Within transition-state theory on optB88-vdW//r²SCAN+rVV10 (no better than guessing on published processes), the initial uptake of tricarbonyl(1,3-cyclohexadiene)ruthenium after the inhibitor bis(dimethylamino)dimethylsilane (100 Pa; a layer with a one-molecule gap in each cell wherever it stays, which leaves SiOCH with none) on bare Cu(111) versus methylated amorphous SiO2 (a model of SiOCH), with 2.8 Si-CH3 and 1.4 OH per nm² (precursor at 10 Pa) (remark: r2SCAN+rVV10 missed its lab check on sticking probabilities; first steps on ideal surfaces, not a film's selectivity; one patch of a glass that a learned potential made; the limits are for a further step that takes 1 s or no time; the slab may have a lower form; this approach missed its lab check on selectivity) is found to have a lower limit of log10 r<sub>uptake</sub>(Cu(111)) − log10 r<sub>uptake</sub>(SiOCH) at 150 °C of 9.5, a lower limit of log10 r<sub>uptake</sub>(Cu(111)) − log10 r<sub>uptake</sub>(SiOCH) at 250 °C of 5.8, a lower limit of log10 r<sub>uptake</sub>(Cu(111)) − log10 r<sub>uptake</sub>(SiOCH) at 350 °C of 3.2, an orders of magnitude by which uptake on Cu(111) is faster than on SiOCH at 150 °C, upper limit of 13.3, an orders of magnitude by which uptake on Cu(111) is faster than on SiOCH at 250 °C, upper limit of 12.6 and an orders of magnitude by which uptake on Cu(111) is faster than on SiOCH at 350 °C, upper limit of 11.4.